Computed values

With r2SCAN meta-GGA, we obtain for Mn$_{5}$FeGe$_{3}$ (space group P6$_{3}$/mcm) a formation enthalpy of -0.10 eV atom⁻¹.
Calculations on NbNi$_{8}$ (space group I4/mmm) with r2SCAN meta-GGA yield a largest site-resolved magnetic moment of 0.44 Bohr magnetons, a magnetisation μ$_{0M}$ of 0.29 T, a magnitude of the spin polarisation P at the Fermi energy of 68 % and an energetic preference for ferromagnetism over the lowest-lying alternative ordering of 12 meV per magnetic atom.
Calculations on a neutral vacancy on the Ba sublattice in BaPtSb (space group P6$_{3}$/mmc) with r2SCAN meta-GGA yield a change in net magnetic moment per vacancy of 1.03 Bohr magnetons.
Calculations on Cs$_{3}$Ta$_{2}$As$_{4}$O$_{12}$Cl (space group P2$_{1}$/m) with r2SCAN meta-GGA yield a formation enthalpy of -2.08 eV atom⁻¹.
Calculations on NiTc$_{2}$O$_{8}$ (space group P$\bar{3}$c1) with r2SCAN+U yield a specific capacity Q at full Li insertion of 69 mAh/g.
With HSE06 hybrid DFT, we obtain for K$_{4}$HgMo$_{3}$O$_{12}$ (space group C2/c) a calculated direct band gap of 4.52 eV.
With r2SCAN+rVV10, we obtain for WTeF$_{4}$ (space group I4mm) a formation enthalpy of -2.13 eV atom⁻¹.
With r2SCAN meta-GGA, we obtain for MgAl$_{4}$N$_{4}$ (space group R$\bar{3}$m) a modulus of elasticity in shear of 104 GPa and a Young's modulus of 260 GPa.